Simulation summary

According to HSE06+SOC, WSe2 (space group P-6m2) has an undoped electrical conductivity over relaxation time along the a axis at 600 K of 9.2e-06 ×10¹⁸ per Ω m s and an undoped conductivity σ along lattice vector c divided by scattering time τ at 600 K of 3.8e-06 ×10¹⁸ per Ω m s.
According to HSE06+SOC, SrLa4ON4 (space group No. 87) has an electrical conductivity per relaxation time σ/τ of the undoped material at 600 K of 4.3e-05 ×10¹⁸ per Ω m s and an electrical conductivity per relaxation time σ/τ of the undoped material at 900 K of 0.0056 ×10¹⁸ per Ω m s.
According to HSE06+SOC, SrZrSe3 (space group No. 62) has an undoped electrical conductivity over relaxation time along the a axis at 300 K of 2e-06 ×10¹⁸ per Ω m s and a b-axis electrical conductivity per relaxation time σ/τ of the undoped material at 300 K of 2.5e-06 ×10¹⁸ per Ω m s.
According to r2SCAN+SOC, Bi3SbSe6 (space group No. 11) (remark: The undoped crystal's own electrons and holes change the coefficient by 10 μV/K or more up to 10¹⁸ per cm³ at 600 K and up to 10¹⁹ at 900 K, and the second set's often at heavier doping and lower temperature too. Those values, of which some even have their sign reversed, hang on the gap, and on giving electrons and holes the same relaxation time. r2SCAN usually makes a gap too narrow. HSE06 gives these bands a gap of 0.86 eV) has an electrical conductivity divided by relaxation time (undoped, third-best conducting axis, 300 K) of 3.2e-06 ×10¹⁸ per Ω m s.
At the HSE06+SOC level, Ba3AsN (space group No. 12) shows an intrinsic electrical conductivity in the most conductive direction divided by the relaxation time at 900 K of 0.00038 ×10¹⁸ per Ω m s, a second-largest principal value of intrinsic σ/τ at 900 K of 0.00033 ×10¹⁸ per Ω m s and an electrical conductivity divided by relaxation time (undoped, third-best conducting axis, 900 K) of 0.00026 ×10¹⁸ per Ω m s.
According to r2SCAN+SOC, ordered Mg0.2Cd0.8Te (space group No. 119) has an undoped electrical conductivity over relaxation time along the a axis at 600 K of 1.7e-05 ×10¹⁸ per Ω m s and an undoped conductivity σ along lattice vector c divided by scattering time τ at 600 K of 1.6e-05 ×10¹⁸ per Ω m s.
At the HSE06+SOC level, Bi4SnTe7 (space group No. 164) shows an undoped conductivity σ along lattice vector c divided by scattering time τ at 300 K of 0.29 ×10¹⁸ per Ω m s, an undoped conductivity σ along lattice vector c divided by scattering time τ at 600 K of 0.98 ×10¹⁸ per Ω m s and an undoped conductivity σ along lattice vector c divided by scattering time τ at 900 K of 1.7 ×10¹⁸ per Ω m s.
At the r2SCAN+SOC level, Dion–Jacobson layered perovskite CsBa2Nb3O10 shows an undoped electrical conductivity over relaxation time along the a axis at 900 K of 0.00013 ×10¹⁸ per Ω m s.
At the HSE06+SOC level, MgP2 (space group No. 64) shows an electrical conductivity per relaxation time σ/τ of the undoped material at 600 K of 9.9e-06 ×10¹⁸ per Ω m s.
According to HSE06+SOC, IrSi3P3 (space group No. 4) has an intrinsic electrical conductivity in the most conductive direction divided by the relaxation time at 900 K of 9.4e-05 ×10¹⁸ per Ω m s, a second-largest principal value of intrinsic σ/τ at 900 K of 4e-05 ×10¹⁸ per Ω m s and an electrical conductivity divided by relaxation time (undoped, third-best conducting axis, 900 K) of 1.7e-05 ×10¹⁸ per Ω m s.
According to r2SCAN+SOC, KC6O3NH2Cl2 (space group P-1) has an electrical conductivity divided by relaxation time (undoped, third-best conducting axis, 900 K) of 8.9e-05 ×10¹⁸ per Ω m s.
At the HSE06+SOC level, K4ZnP2 (space group R-3m) shows an electrical conductivity per relaxation time σ/τ of the undoped material at 900 K of 0.00047 ×10¹⁸ per Ω m s.
At the HSE06+SOC level, C9H9Br2CuN2 (space group No. 12) (remark: The electrons are so heavy that they may hop rather than move in bands, which the calculation assumes) shows an electrical conductivity divided by relaxation time (undoped, third-best conducting axis, 600 K) of 1.4e-05 ×10¹⁸ per Ω m s.
According to HSE06+SOC, BaAgVS4 (space group No. 11) has an intrinsic electrical conductivity in the most conductive direction divided by the relaxation time at 900 K of 0.00014 ×10¹⁸ per Ω m s, a second-largest principal value of intrinsic σ/τ at 900 K of 0.00011 ×10¹⁸ per Ω m s and an electrical conductivity divided by relaxation time (undoped, third-best conducting axis, 900 K) of 8.2e-05 ×10¹⁸ per Ω m s.
At the HSE06+SOC level, Hg5Te4Se (space group R3m) shows an undoped conductivity σ along lattice vector c divided by scattering time τ at 300 K of 0.36 ×10¹⁸ per Ω m s, an undoped conductivity σ along lattice vector c divided by scattering time τ at 600 K of 1.1 ×10¹⁸ per Ω m s and an undoped conductivity σ along lattice vector c divided by scattering time τ at 900 K of 2.0 ×10¹⁸ per Ω m s.
At the HSE06+SOC level, anti-Ruddlesden-Popper Sr4Sb2O (space group No. 139) shows an undoped electrical conductivity over relaxation time along the a axis at 600 K of 9.4e-06 ×10¹⁸ per Ω m s and an undoped conductivity σ along lattice vector c divided by scattering time τ at 600 K of 2.6e-06 ×10¹⁸ per Ω m s.
At the r2SCAN+SOC level, Sb4SiTe7 (space group No. 164) (remark: The undoped crystal's own electrons and holes change the coefficient by 10 μV/K or more up to 10¹⁸ per cm³ at 300 K, up to 10¹⁹ at 600 K and up to 10²⁰ at 900 K, and the second set's often at heavier doping and lower temperature too. Those values hang on the gap, and on giving electrons and holes the same relaxation time. r2SCAN usually makes a gap too narrow. HSE06 gives these bands a gap of 0.08 eV) shows an undoped electrical conductivity over relaxation time along the a axis at 900 K of 7.1 ×10¹⁸ per Ω m s and an undoped conductivity σ along lattice vector c divided by scattering time τ at 600 K of 0.90 ×10¹⁸ per Ω m s.
At the HSE06+SOC level, CdIn4P4Se (space group R3m) shows an electrical conductivity per relaxation time σ/τ of the undoped material at 600 K of 2.1e-05 ×10¹⁸ per Ω m s.
According to DFT-HSE06, TlHoSe2 (space group No. 166) has an undoped electrical conductivity over relaxation time along the a axis at 900 K of 0.00023 ×10¹⁸ per Ω m s and an undoped conductivity σ along lattice vector c divided by scattering time τ at 900 K of 0.00043 ×10¹⁸ per Ω m s.
According to r2SCAN+SOC, GaGeSe (space group No. 166) (remark: The undoped crystal's own electrons and holes change the coefficient by 10 μV/K or more up to 10¹⁸ per cm³ at 900 K, and the second set's often at heavier doping and lower temperature too. Those values hang on the gap, and on giving electrons and holes the same relaxation time. r2SCAN usually makes a gap too narrow. HSE06 gives these bands a gap of 0.98 eV) has an electrical conductivity per relaxation time σ/τ of the undoped material at 300 K of 4.2e-06 ×10¹⁸ per Ω m s.
At the HSE06+SOC level, ordered Sn0.5Si0.5Se2 (space group No. 112) shows an undoped electrical conductivity over relaxation time along the a axis at 600 K of 6.7e-05 ×10¹⁸ per Ω m s and an undoped conductivity σ along lattice vector c divided by scattering time τ at 600 K of 7e-05 ×10¹⁸ per Ω m s.
According to HSE06+SOC, BeP2 (space group P41212) has an electrical conductivity per relaxation time σ/τ of the undoped material at 900 K of 2.3e-05 ×10¹⁸ per Ω m s.
According to HSE06+SOC, SrLaTa2O3N3 (space group No. 1) has an electrical conductivity per relaxation time σ/τ of the undoped material at 900 K of 3.4e-05 ×10¹⁸ per Ω m s.
At the r2SCAN+SOC level, Ca3SnTe4 (space group P4/mmm) (remark: The undoped crystal's own electrons and holes change the coefficient by 10 μV/K or more up to 10¹⁸ per cm³ at 900 K, and the second set's often at heavier doping and lower temperature too. Those values hang on the gap, and on giving electrons and holes the same relaxation time. r2SCAN usually makes a gap too narrow. HSE06 gives these bands a gap of 0.86 eV) shows an undoped electrical conductivity over relaxation time along the a axis at 300 K of 1.4e-05 ×10¹⁸ per Ω m s and an undoped conductivity σ along lattice vector c divided by scattering time τ at 300 K of 9.5e-08 ×10¹⁸ per Ω m s.
According to r2SCAN+SOC, W3MoTe2Se6 (space group P-6m2) (remark: The undoped crystal's own electrons and holes change the coefficient by 10 μV/K or more up to 10¹⁸ per cm³ at 600 K and up to 10¹⁹ at 900 K, and the second set's often at heavier doping and lower temperature too. Those values, of which some even have their sign reversed, hang on the gap, and on giving electrons and holes the same relaxation time. r2SCAN usually makes a gap too narrow. HSE06 gives these bands a gap of 1.08 eV) has an undoped conductivity σ along lattice vector c divided by scattering time τ at 600 K of 0.00076 ×10¹⁸ per Ω m s and an undoped conductivity σ along lattice vector c divided by scattering time τ at 900 K of 0.016 ×10¹⁸ per Ω m s.
According to r2SCAN+SOC, ordered Hg0.8Zn0.2Te (space group No. 160) (remark: The undoped crystal's own electrons and holes change the coefficient by 10 μV/K or more up to 10¹⁹ per cm³ at 300 K, up to 10¹⁹ at 600 K and up to 10²⁰ at 900 K, and the second set's often at heavier doping and lower temperature too. Those values, of which some even have their sign reversed, hang on the overlap, and on giving electrons and holes the same relaxation time. r2SCAN can close a real gap) has an undoped conductivity σ along lattice vector c divided by scattering time τ at 300 K of 0.33 ×10¹⁸ per Ω m s, an undoped conductivity σ along lattice vector c divided by scattering time τ at 600 K of 1.0 ×10¹⁸ per Ω m s and an undoped conductivity σ along lattice vector c divided by scattering time τ at 900 K of 1.9 ×10¹⁸ per Ω m s.
At the HSE06+SOC level, Sr2MgSbAs (space group No. 36) shows an electrical conductivity per relaxation time σ/τ of the undoped material at 600 K of 1e-05 ×10¹⁸ per Ω m s.
At the HSE06+SOC level, Sr5P3F (space group P63/mcm) shows an electrical conductivity per relaxation time σ/τ of the undoped material at 900 K of 0.00071 ×10¹⁸ per Ω m s.
At the HSE06+SOC level, AuSb2S2 (space group No. 11) shows a second-largest principal value of intrinsic σ/τ at 300 K of 67 ×10¹⁸ per Ω m s.
According to HSE06+SOC, SrWON2 (space group No. 1) has an electrical conductivity per relaxation time σ/τ of the undoped material at 600 K of 1.2e-05 ×10¹⁸ per Ω m s.
According to HSE06+SOC, Sr3SbN (space group P63/mmc) has an undoped electrical conductivity over relaxation time along the a axis at 900 K of 0.00041 ×10¹⁸ per Ω m s and an undoped conductivity σ along lattice vector c divided by scattering time τ at 900 K of 0.0011 ×10¹⁸ per Ω m s.
According to HSE06+SOC, HfTe5 (space group No. 63) has an undoped electrical conductivity over relaxation time along the a axis at 600 K of 10 ×10¹⁸ per Ω m s, an undoped electrical conductivity over relaxation time along the a axis at 900 K of 25 ×10¹⁸ per Ω m s, an undoped conductivity σ along lattice vector c divided by scattering time τ at 600 K of 6.3 ×10¹⁸ per Ω m s and an undoped conductivity σ along lattice vector c divided by scattering time τ at 900 K of 17 ×10¹⁸ per Ω m s.